Q: What does PBE0-D3(BJ)//ωB97X-D3(BJ) give for the gas-phase abstraction Ru(PhEt)(chd) + F → Ru(cyclo[C(CHCH3)CHCHCHCHCH])(chd) + HF (PhEt: ethylbenzene, chd: 1,3-cyclohexadiene) (remark: the same calculation in ωB97M-V missed its lab check on transition metals' reaction enthalpies)?
A: The reaction enthalpy at 298 K is -190.1 kJ/mol.

Task: estimate the r²SCAN+rVV10 result for one O atom on free-standing single-layer 1H-WSe$_2$ with an opposite-face Se divacancy of minimal separation (at the saddle point for passage through the sheet) (remark: bonds of the sheet break open).
Answer: net spin moment 2 μB

Task: estimate the HSE06 + one-dimensional multiphonon theory result for Ni on Ge's site in rutile GeO2 (P42/mnm) (net spin 1 μB at charge -1 and 2 μB at charge -2) (remark: from an extrapolated curve; other routes probably dominate; such values missed their lab check badly, and real capture can be far faster).
Answer: direct multiphonon capture cross-section at 300 K (hole capture at charge -2) 9.1e-23 cm², direct multiphonon capture cross-section at 150 K (hole capture at charge -2) 1.2e-22 cm², direct multiphonon capture cross-section at 450 K (hole capture at charge -2) 1.3e-22 cm², direct multiphonon capture coefficient at 300 K (hole capture at charge -2) 9.4e-16 cm³/s and activation energy of the capture cross-section near 300 K (hole capture at charge -2) 0.01 eV

Task: estimate the TASK on r²SCAN geometries result for SiGe (F-43m) with Mn on 1.56% of the Si sites (3.7×10²⁰ cm⁻³) (ordered alloy, periodic array of neutral dopants, at the undoped r2SCAN lattice, no spin-orbit coupling) (remark: not checked against measurements; its carriers are neither clearly free nor bound; the valence band edge is ill-defined).
Answer: mean energy of the minority-spin Mn d level in the conduction band (above the valence band edge) 2.22 eV, bottom of the minority-spin Mn d level in the conduction band (above the valence band edge) 1.77 eV, top of the minority-spin Mn d level in the conduction band (above the valence band edge) 2.85 eV, filling of the minority-spin Mn d level in the conduction band 0.0 % and share on Mn of the minority-spin Mn d level in the conduction band 37 %

Q: What does r2SCAN meta-GGA give for an O atom (of a hydroxyl; neighbours Zn at 2.02 Å (which has 4 O), Zn at 2.04 Å (5 O), In at 2.42 Å (5 O); H at 0.981 Å; 0.98 Å from the defect) at interstitial H (charge -1; as a hydroxyl; nearest metals Zn at 2.3 Å, Zn at 2.6 Å, In at 2.7 Å, In at 2.9 Å and In at 2.9 Å) in non-crystalline In–Ga–Zn oxide with [In]:[Ga]:[Zn] = 5:1:6 (remark: not checked against measurements; a learned potential made the glass; it may ionize in a larger cell; metals trap two of the electrons, and in HSE06 such forms are almost never as stable as charge +1; includes a lasting rearrangement of the glass; without the cell's charged background, about 0.2 eV higher per unit of positive charge; with the core hole its sign may differ)?
A: The initial-state O 1s binding-energy shift (relative to its element's mean in the defect-free film) is 0.40 eV and the initial-state O 1s binding-energy shift (relative to the same atom without the defect) is 1.05 eV.

Q: What does HSE06 hybrid DFT give for N on O's site next to N on O's site in HfZrO4 (Pc) (polar orthorhombic phase, Hf and Zr in alternate (001) planes, charge +3, spin 1/2, on the O site with 2 Hf and 1 Zr at a mean 2.11 Å and the O site with 2 Hf and 2 Zr at a mean 2.19 Å, about C1 symmetry, nucleus: N with 1 N at 1.17 Å, 2 Hf at 2.26 to 2.70 Å and 1 Zr at 2.42 Å, part of the defect and with the most spin)?
A: The isotropic ¹⁴N hyperfine coupling a is 9.32 MHz, the axial ¹⁴N hyperfine coupling b (A∥ = a + 2b) is 25.1 MHz, the quadrupole coupling eQVzz/h of ¹⁴N is 3.67 MHz, the field-gradient asymmetry η is 0.38, the net spin on the atom (in its Voronoi cell) is 0.465 electrons and the net s spin on the atom (in its PAW sphere) is 0.009 electrons.

Task: estimate the rev-vdW-DF2 result for the reaction Al(Me-amd)(CH3)* → Al(CH3)* + Me-amd* on Al-terminated NiAl(100) (Me-amd: N,N'-dimethylacetamidinate) (remark: this method puts whole depositions too far uphill).
Answer: reaction energy (each species adsorbed separately) -0.20 eV

Task: estimate the rev-vdW-DF2 result for the reaction Ru(acac)2(CO)2* + O* → Ru(acac)2(CO)* + CO2* on Ru(0001) precovered with 5.0 O per nm² (1.59 nm² cell, acac: acetylacetonate) (remark: the barrier may be too low, as DFT didn't follow the whole path; DFT didn't follow the whole path).
Answer: Ru-C distance in the transition state (breaking bond) 2.11 Å, C-O distance in the transition state (forming bond) 1.87 Å, magnitude of the transition state's imaginary frequency (rigid slab) 399 cm-1, net Bader charge on the adsorbate in the transition state -1.25 e and zero-point correction to the forward barrier -0.03 eV

Task: estimate the TASK result for an O vacancy with 2 neighbouring Al substituted for 2 Hf, in the near-interface region of the monoclinic HfO$_2$(001)/amorphous SiO$_2$ stack (m-HfO$_2$ side of interface 1, defect-interface separation 0.7 Å) (remark: one site in one model; involves a charge at which the stack's own anions bond to each other; the same calculation in HSE06 missed its lab check).
Answer: transition level above valence band of monoclinic HfO2 (+2/0) 0.49 eV

Q: What does HSE06 ΔSCF give for an O atom (bonded to 1 Ga at 1.85 Å, 1 Zn at 1.89 Å and 1 In at 2.19 Å; 3.6 Å from the defect's centre; 1.7 Å into the amorphous In3GaZn2O8 from the interface) at an In vacancy with added H (charge -2; 2.3 Å into the amorphous In3GaZn2O8 from the interface) in a stack of a-Al$_2$O$_3$-coated a-In$_3$GaZn$_2$O$_8$ (remark: atoms' shifts narrowly missed their lab check; one small model of the interface; includes a wider rearrangement of the stack; atoms move off their sites)?
A: The core-level O 1s binding-energy shift (relative to the mean line inside the amorphous In3GaZn2O8 without the defect) is -0.67 eV.

Q: What does r2SCAN meta-GGA give for a substrate-free layer, 1.84 nm thick, parallel to the (10$\bar{1}$0) plane of Cu$_2$Al$_3$ (P$\bar{3}$m1) (thickness 16 atomic layers, two Al-terminated surfaces, T = 300 K, I ∥ [1$\bar{2}$10]) (remark: not checked against measurements)?
A: The ballistic conductance per width (Fermi level shifted by -0.2 eV) is 13.2 G₀/nm, the ballistic conductance per width (Fermi level shifted by -0.1 eV) is 13.5 G₀/nm, the ballistic conductance per width (Fermi level shifted by +0.1 eV) is 14.3 G₀/nm and the ballistic conductance per width (Fermi level shifted by +0.2 eV) is 13.7 G₀/nm.

Task: estimate the PBEsol ΔSCF on r²SCAN+rVV10 geometries result for a C atom (in CO; bonded to O, and to Si and Ge of the surface) of reacted CO (inserted into a surface Ge-Si bond) on Si$_{0.5}$Ge$_{0.5}$(100) with all dimers as OH–Si–Ge–H, alternating in orientation along the row (θ = 0.82 nm⁻²) (remark: not checked against measurements; one random arrangement of the alloy; other products may be lower; less sure, as electrons probably drifted into a level that the hole pulls down).
Answer: core-level C 1s binding-energy shift (relative to C bonded to O in gaseous CO) -6.53 eV

Task: estimate the r2SCAN meta-GGA result for a Zn atom (bonded to 4 O at 1.84 to 2.14 Å) in a-Ga-Zn-O (cation ratio Ga:Zn = 1:2) (non-defective cell, melt-quench realization 7) (remark: such values missed their lab check; a learned potential made the glass; the sign means little, as η is near 1).
Answer: quadrupole coupling C_Q of ⁶⁷Zn 26.4 MHz and field-gradient asymmetry η 0.98

Task: estimate the r2SCAN meta-GGA result for a Ga atom (bonded to 4 O at 1.83 to 1.87 Å) (the lower in coupling of 2 such) in non-crystalline In–Ga–Zn oxide with [In]:[Ga]:[Zn] = 2:1:3 (non-defective cell, melt-quench realization 4) (remark: such values missed their lab check; a learned potential made the glass).
Answer: quadrupole coupling C_Q of ⁷¹Ga 5.2 MHz and field-gradient asymmetry η 0.74

Task: estimate the PBEsol on HSE06 geometries result for a substitutional sulfur impurity at the nitrogen site complexed with a substitutional calcium impurity at the gallium site (SN–CaGa) in GaN (charge +1, spin 1/2, about Cs symmetry, nucleus: S with 3 Ga at 2.23 to 2.24 Å and 1 Ca at 2.53 Å, part of the defect, 3.55 Å from the atom with the most spin) (remark: the isotropic part lacks core polarization).
Answer: isotropic ³³S hyperfine coupling a -0.25 MHz and axial ³³S hyperfine coupling b (A∥ = a + 2b) 1.06 MHz

Task: estimate the RPBE//rev-vdW-DF2 result for the reaction C2H2* → 2 CH* on Al-terminated D023-ZrAl3(110).
Answer: activation barrier from the adsorbed reactant 1.15 eV and energy of the transition state relative to the gas-phase reactant -0.71 eV